crystal & symmetry & case & method & avg. 1NN radial relaxation around the defect (+ outward, − inward) [Å] & maximum change in position of a host atom [Å] \\
\hline
PtMoO4 & Cmmm & neutral molybdenum vacancy, 24-atom supercell & PBEsol & 0.136 & 0.182 \\
GaAlO3 & Cm & neutral gallium vacancy (6-fold site), 30-atom supercell & PBEsol & 0.191 & 0.401 \\
ordered PtS0.4Se1.6 & P1 & neutral sulfur vacancy (site 2 of 2), 30-atom supercell & rVV10 & 0.013 & 0.118 \\
In3Ga2AlN6 & Cm & neutral gallium-on-indium antisite defect (site 1 of 3), 36-atom supercell & r2SCAN & -0.156 & 0.165 \\
In2Ga2SSe3 & P3m1 & neutral gallium vacancy (next to 1 Ga and 3 Se), 32-atom supercell & PBE+D3(BJ) & 0.105 & 1.059 \\
KInTe2 & I4/mcm & neutral indium vacancy, 32-atom supercell & r2SCAN & 0.288 & 0.323 \\
HfZr2CN2 & P-3m1 & neutral zirconium vacancy, 24-atom supercell & PBEsol & 0.089 & 0.109 \\
ordered Sr0.5Ca0.5F2 & P4/mmm & neutral strontium vacancy, 48-atom supercell & PBEsol & 0.121 & 0.139 \\